Computed values

[PBEsol] Tl solute in Cu under −0.5 GPa at T = 500 °C (remark: positive pressure is hydrostatic tension): solute–vacancy exchange migration energy E_m = 0.296 eV, relaxation volume of the solute = 11.5 Å^3, jump-rate prefactor = 2.31 THz